Calculated properties

Crystal; System; Functional; Remark; Result
clean silicon (001) 2×1 surface under an equibiaxial in-plane strain of −1.5%; neutral Sb atom on Si's site, cell cross-section 2.29 nm² parallel to the surface; rev-vdW-DF2//r2SCAN+rVV10; "r2SCAN+rVV10 missed its lab check; may include the trapping of the dopant's carrier"; segregation energy from the ninth atomic layer to the sixth atomic layer (negative if favourable) -0.12 eV
H-passivated Si(001)-(2×1); neutral As atom on Si's site, cell cross-section 2.36 nm² parallel to the surface; r2SCAN+rVV10; this method missed its lab check; "segregation energy from the ninth atomic layer to the sixth atomic layer (negative if favourable) 0.01 eV; segregation energy from the ninth atomic layer to the top atomic layer, with that site's H gone to the gas as ½ H2 (negative if favourable) -0.90 eV"